Calculated properties

compound, symmetry, functional, remark, SrZnO2–CaZnO2 mixing energy (Pnma endmembers as reference) [meV per atom]
Sr3CaZn4O8 (strontium calcium zinc oxide), Pm, HSE06, doubtful: it includes the strain energy of another functional's geometry, 9.181